{"compound": "trigonal Ir2CoPdSi2", "space_group": "No. 156", "method": "PET-OMat-S (machine-learned potential)", "lowest zone-centre optic mode frequency (negative when imaginary) [cm⁻¹]": 61.04}
{"compound": "triclinic Ca5MgIr2O12", "space_group": "No. 1", "method": "HSE", "net magnetic moment μ [μB per atom]": 0.30}